Simulation summary

rhombohedral MgAl$_{2}$N$_{2}$(11-20) (space group R-3m), film 7.6 angstroms in thickness
functional: HSE06
calculated smallest direct gap: 1.514 eV

PtGa2 (space group I4/mmm), Zn substituting for Ga, under -0.8% of biaxial strain in the (001) plane, 25% Zn
functional: LAK
density of states within about 0.4 eV of the Fermi level: 0.351 states/eV per atom

BiSbSeTe2, neutral Sb vacancy in a sheet, 35-atom cell
functional: PBE
work function: 5.24 eV

2H-tin disulfide, two-dimensional (2D) nanosheet, 2L
functional: PBE0@PBE
ionization energy: 7.66 eV
lab value: SnS2 (P-3m1): ionisation energy 6.44 eV (single crystal, 300 K, slight surface contamination, possible band bending, XPS)

rhombohedral ZnTlGaO$_{4}$ (space group R3m)
functional: mBJ
calculated widest gap near the Fermi level: 1.665 eV
calculated gap between filled and empty levels: 1.665 eV

hexagonal LaCu$_{2}$(10-11) (space group P6/mmm), film 13.2 angstroms in thickness
functional: PBEsol
work function: 3.24 eV

hcp yttrium
functional: PBE
density of states within about 0.2 eV of the Fermi level: 1.943 states/eV per atom
mean Fermi velocity: 2.594 10⁵ m/s

InGaSb2 (space group P3m1), (11-20) surface, 8.9 Å film
functional: PBE
electron affinity: 3.79 eV